Simulation summary

gaseous AlH(OH)2, name: hydridodihydroxoaluminium by G0W0@ωB97X-D3(BJ)//ωB97X-D3(BJ) → binding energy of occupied level 1 (counted from the highest, with levels of like energy grouped) 12.0 eV
hexagonal vanadium disilicide (P6_222, hexagonal), C40 structure, in tension along [2-1-10], other stresses relaxed by r2SCAN (remark: not checked against measurements; run without spin, though a magnetic state lies lower at the highest stress) → engineering tensile strain at the peak stress 17.5 %
decomposition of *HCOOH to *HCO and *OH on CH2CHCHCH2-modified Mo(110) (CH2CHCHCH2 coverage 1.8 nm⁻²), 1.12 nm² cell by optB88-vdW//rev-vdW-DF2 (remark: not checked against measurements; the layer has a lower arrangement that the search missed) → reaction energy (each species adsorbed separately) -1.47 eV
[Hf(H3SiO4)2(OH)4]²⁻ anion in water, octahedral, singlet, ligand bound by 2 O, protonated at O ×6; ligand, in any protonation state: silicate by ωB97M-V/SMD//B3LYP-D4 with 12 explicit outer waters → total intrinsic atomic orbital charge on the outer waters -0.46 e